Computed values

Compound & System & Theory & Remark & Initial-state O 1s core-level binding energy shift relative to the O average in the defect-free film [eV] & Defect-induced initial-state shift in the O 1s binding energy of the same atom [eV] \\
\hline
amorphous mixed oxide of indium, gallium and zinc in the atomic proportions 5:1:3 & O atom (bonded to 3 In; 3.84 Å from the defect) at interstitial H (charge -1; as H on metal; nearest metals In at 2.0 Å, In at 2.0 Å, Zn at 2.4 Å, Zn at 2.8 Å and In at 3.6 Å) & r2SCAN & not checked against measurements; a learned potential made the glass; usually not the lowest form at this charge; without the cell's charged background, about 0.2 eV higher per unit of positive charge; with the core hole its sign may differ & -0.16 & 0.04 \\